According to r2SCAN, MgTiV2N4 in Pnnm has an energy of formation of -1.45 eV per atom.

At the r2SCAN+rVV10 level, CsLaCd2S4 in R-3m shows an energy of formation of -1.45 eV per atom.

According to r2SCAN, LaIr2As2 in P4/nmm has an energy of formation of -0.89 eV per atom.

According to r2SCAN, Li2SiTeO6 in C2 has an energy of formation of -2.04 eV per atom.